Formula & Case & Functional & Remark & Result \\
\hline
amorphous SiO2 with a free OH density of 1.4 nm⁻² & etch step (*O)3Si(OH) + HF(g) → (*O)2SiF(OH) + *OH (HF breaking the Si-O back bond), four-coordinate Si site, Si-O = 1.62/1.63/1.65/1.66 Å in the initial state, 1.66 Å bond dissociates, 1.45 nm² periodic cell & HSE06-D3(BJ)//r²SCAN+rVV10 with a CCSD(T) cluster correction & r2SCAN+rVV10 missed its lab check on barriers; one patch of a glass that a learned potential made; one site of one small amorphous model; the surface is metastable, as it has a lower form & activation barrier (from the adsorbed state) 0.95 eV \\
fluorinated alpha-Al2O3(0001), 15.3 F/nm² & ligand transfer F* + B(CH3)3 → CH3* + BF(CH3)2, which hands CH3 to a top Al atom (originally bonded to 3 O and 3 F), A = 1.37 nm² per surface cell & rev-vdW-DF2//r²SCAN+rVV10 & r2SCAN+rVV10 missed its lab check on barriers; a surface atom is also pulled from its site & activation barrier (from the adsorbed state) 2.59 eV; transition-state energy (relative to the separated reactants) 2.33 eV; reverse barrier (from the adsorbed products) 0.57 eV \\
H:Si(100)-2×1 with both atoms of every dimer singly terminated & reaction Si-H* + GaMe3 → Si-Me* + GaHMe2 (ligand's swap with surface hydrogen), lateral cell size 1.18 nm² & HSE06-D3(BJ)//r²SCAN+rVV10 & not checked against measurements & activation barrier (from the adsorbed state) 1.12 eV; transition-state energy (relative to the separated reactants) 0.57 eV; reverse barrier (from the adsorbed products) 1.23 eV; overall barrier (largest rise from any state to a later one, desorption included) 1.12 eV \\
Si-H/NH-terminated β-Si3N4(0001) at 6.0 and 6.0 nm⁻² respectively & etch step (*N)2(*NH)SiH + HCl(g) → (*N)(*NH)SiHCl + *NH (HCl breaking the Si-N back bond (to *N)), 1.50 nm² slab model & rev-vdW-DF2//r²SCAN+rVV10 & r2SCAN+rVV10 missed its lab check on barriers & activation barrier (from the adsorbed state) 1.24 eV; transition-state energy (relative to the separated reactants) 0.90 eV; reverse barrier 0.13 eV \\
uncovered (010) surface of beta-phase Ga2O3 & etch step *Ga + *OH + HF(g) → *Ga-F + H2O(g) (HF turning OH into H2O; once the site has reacted with 1 HF), 1.37 nm² slab model & r²SCAN+rVV10 & not checked against measurements; the surface is metastable, as it has a lower form & activation barrier (from the adsorbed state) 0.02 eV; transition-state energy (relative to the separated reactants) -0.41 eV; reverse barrier (from the adsorbed products) 0.95 eV \\
Ge(001) 2×1 surface without co-adsorbates & reaction AlCl2* → AlCl* + Cl* (decomposition of an adsorbed fragment; the group's Cl moves to a surface Ge atom that is bonded to its site, and its Al atom bonds to a surface Ge atom that is two bonds from its site) at neighbouring atoms of two dimers in one row (Ge-AlCl2 and Ge-Cl), lateral cell area of 2.56 nm² & rev-vdW-DF2//r²SCAN+rVV10 & r2SCAN+rVV10 missed its lab check on barriers; a higher saddle may lie on the way; a state with two lone dangling bonds may have a lower, spin-polarized form; the surface rearranged as it relaxed & activation barrier 1.38 eV; reverse barrier 0.15 eV \\
hydroxylated monoclinic HfO2 (-111) with terminal OH, bridging OH and H2O densities of 2.3, 2.3 and 2.3 nm⁻² respectively & reaction O-H* + SiCl4 → O-SiCl3* + HCl (first ligand exchange), lateral cell size 1.31 nm² & RPBE//r²SCAN+rVV10 & r2SCAN+rVV10 missed its lab check on barriers; a higher saddle may lie on the way; other bonds change too; the saddle covers only part of the step & activation barrier (largest rise from a minimum to a saddle) 0.52 eV; transition-state energy (relative to the separated reactants) 0.85 eV; overall barrier (largest rise from any state to a later one, desorption included) 0.88 eV \\
non-crystalline Ta2O5 with 4.7 surface OH per nm² & reaction O-H* + O-Hf(NMe2)3* → (O)2Hf(NMe2)2* + HNMe2 (later ligand exchange; following O-H* + Hf(NMe2)4 → O-Hf(NMe2)3* + HNMe2; the grafted Hf is bonded to one O and one OH of the surface), lateral cell area of 1.27 nm² & HSE06-D3(BJ)//r²SCAN+rVV10 & r2SCAN+rVV10 missed its lab check on barriers; one patch of a glass that a learned potential made; the starting surface has a lower form & activation barrier (from the start of the path) 0.74 eV; reverse barrier (from the adsorbed products) 1.27 eV \\
H:3C-SiC(001) (2×1 reconstruction) & reaction SiH4(g) + H* → SiH3* + H2(g) (exchange with a surface group; the molecule's Si atom gives one of its own H atoms to the leaving group, and takes the surface's) at a surface Si atom, lateral cell area of 1.52 nm² & r²SCAN+rVV10 & not checked against measurements & activation barrier (from the adsorbed state) 2.36 eV; transition-state energy (relative to the separated reactants) 2.19 eV; reverse barrier (from the adsorbed products) 2.10 eV; overall barrier (largest rise from any state to a later one, desorption included) 2.36 eV \\
otherwise clean InP(111)A-2×2 & reaction Cl* + H* → HCl(g) (recombinative desorption) at two bonded surface atoms (In-Cl and P-H), 1.80 nm² cell & ωB97M-V//r²SCAN+rVV10 & r2SCAN+rVV10 missed its lab check on barriers & activation barrier 1.46 eV; reverse barrier (from the adsorbed products) 0.33 eV; overall barrier (largest rise from any state to a later one, desorption included) 1.47 eV \\
GaN (10-10) surface, otherwise clean & reaction Cl* + H* → HCl(g) (recombinative desorption) at two top atoms that face each other across a trough (Ga-Cl and N-H), lateral cell area of 1.32 nm² & RPBE//r²SCAN+rVV10 & r2SCAN+rVV10 missed its lab check on barriers; no saddle was found & activation barrier 2.23 eV \\
otherwise clean GaP(110) & reaction PH3(g) + Cl* → PH2* + HCl(g) (exchange with a surface group; the molecule's H atom bonds to the surface group's Cl atom, and the rest of the molecule stays on the surface) at a surface Ga atom, a neighbouring P bears H, 1.25 nm² cell & rev-vdW-DF2//r²SCAN+rVV10 & not checked against measurements; the barrier may be largely the molecule's release from another site; the saddle may be that of another motion & activation barrier (from the adsorbed state) 1.58 eV; transition-state energy (relative to the separated reactants) 0.57 eV; reverse barrier (from the adsorbed products) 0.03 eV; overall barrier (largest rise from any state to a later one, desorption included) 1.93 eV \\
hydroxylated ZrO2(001) of the monoclinic phase, with 7.5 bridging OH groups per nm² & reaction O-AlMeCl* + H2O → O-AlCl(OH)* + CH4 (co-reactant's ligand exchange; following O-H* + AlMe2Cl → O-AlMeCl* + CH4; the grafted Al is bonded to two O and one OH of the surface), lateral cell size 1.07 nm² & RPBE//r²SCAN+rVV10 & r2SCAN+rVV10 missed its lab check on barriers; a higher saddle may lie on the way; the barrier may be largely the molecule's release from another site & activation barrier (from the adsorbed state) 0.85 eV; transition-state energy (relative to the separated reactants) 0.53 eV; reverse barrier (from the adsorbed products) 1.87 eV \\
HfF4 (100) & ligand transfer F* + AlCl(CH3)2 → CH3* + AlFCl(CH3), which hands CH3 to a top Hf atom (originally bonded to 6 F; already with 2 CH3 in place of as many F), A = 1.52 nm² per surface cell & HSE06-D3(BJ)//r²SCAN+rVV10 & r2SCAN+rVV10 missed its lab check on barriers; a lower path may exist; the barrier may be largely the molecule's release from another site & activation barrier (from the adsorbed state) 2.17 eV; transition-state energy (relative to the separated reactants) 0.66 eV \\